First-principles data

With transition-state theory on rev-vdW-DF2//r²SCAN+rVV10, we obtain for bis(ethylcyclopentadienyl)ruthenium adsorbed on a full inhibitor layer of acetylacetone (enol) (bound by Hacac + OH* → C5H7O2* + H2O; 3.6 per nm²), less one molecule per cell, on OH-terminated amorphous Al2O3 (7.2 OH nm⁻²) (lateral cell area: 1.11 nm²) (remark: not checked against measurements; one patch of a glass that a learned potential made; the slab has a lower form; with estimated vibrations) a log10 of the rate constant for non-dissociative desorption in s⁻¹ at 150 °C of 11.8.
With DFT-r2SCAN, we obtain for In-site Zn complexed with added H near the boundary between amorphous Al2O3 and the (001) face of bixbyite In2O3 (3.9 Å away from interface 1, within the bixbyite In2O3) (remark: one site in one model; shallow levels aren't counted) a stable charge state across the band gap of bixbyite In2O3 of 0.00 e.
Calculations on RuO4 adsorbed on a full inhibitor layer of butanoic acid (bound by nPrCOOH + NH2* → C4H7O2* + NH3; 4.3 per nm²), less one molecule per cell, on a-Si3N4 surface bearing 4.3 NH2 groups and 4.3 NH groups per nm² (1.16 nm² supercell, gas pressure 10 Pa) with transition-state theory on r²SCAN+rVV10 (remark: not checked against measurements; one patch of a glass that a learned potential made; the slab has a lower form; with estimated vibrations) yield a lg θeq for molecular adsorption at 250 °C, with no reactions considered of -7.4.
Calculations on SiIOH* → SiOH* + I* on the Si-terminated (10-11) surface of hexagonal MoSi2 with harmonic transition-state theory on RPBE//rev-vdW-DF2 (remark: the saddle has no imaginary mode on a rigid slab; the barrier may be too low, as DFT didn't follow the whole path) yield a log10 of the forward rate coefficient in s⁻¹ at 200 °C of 10.4, a log10 of the forward rate coefficient in s⁻¹ at 300 °C of 11.0 and a log10 of the forward rate coefficient in s⁻¹ at 400 °C of 11.4.